According to optB88-vdW, a 2D slab of WMoS₄ has an ionization potential of 6.09 eV.

At the PBEsol level, a 2D slab of SnPtS₄ (both in-plane lattice constants changed by +2.4%) shows an ionization potential of 6.19 eV.

According to LDA, a 2D slab of lead(II) oxide has an ionization potential of 5.04 eV.

At the rSCAN level, a 2D slab of molybdenum dibromide dioxide (both in-plane lattice constants changed by -0.5%) shows an ionization potential of 7.32 eV.

At the PBE0@PBE level, a sheet of Sb2STe2 (+2.4% biaxial strain in its plane) shows an ionization potential of 6.03 eV.

According to PBEsol, a sheet of NbS2I2 has an ionization potential of 5.41 eV.

According to LDA, a 2D slab of tungsten diselenide has an ionization potential of 5.35 eV.

At the PBE level, a 2D slab of Bi₃SbTe₆ (both in-plane lattice constants changed by -2.4%) shows an ionization potential of 4.95 eV.

According to PBE+U, a 2D slab of NiFI (remark: doubtful) has an ionization potential of 4.99 eV.

According to HSE03, a sheet of Cu2SO4 has an ionization potential of 6.23 eV.

At the HSE06@PBE level, a 2D slab of GeSSe (remark: doubtful) shows an ionization potential of 6.11 eV.

According to LDA, a 2D slab of calcium chloride has an ionization potential of 8.26 eV.